* Hf2TiZr6Ag3 [Cmmm, orthorhombic], (001) biaxial strain, ε = +3%: DFT-r2SCAN D(E) averaged from about 0.4 eV below to about 0.4 eV above EF 0.871 states/eV per atom, E_strain 11.24 meV atom⁻¹, mean in-plane stress (negative in compression) 2.640 GPa
* vanadium metal [Pm-3n, cubic]: DFT (LDA) D(E) averaged from about 0.4 eV below to about 0.4 eV above EF 1.458 states/eV per atom
* LaLuAg2O2 [Imma, orthorhombic]: rev-vdW-DF2 D(E) averaged from about 0.4 eV below to about 0.4 eV above EF 0.258 states/eV per atom
* FrPdH2 [Cmcm, orthorhombic]: HISS D(E) averaged from about 0.4 eV below to about 0.4 eV above EF 0.153 states/eV per atom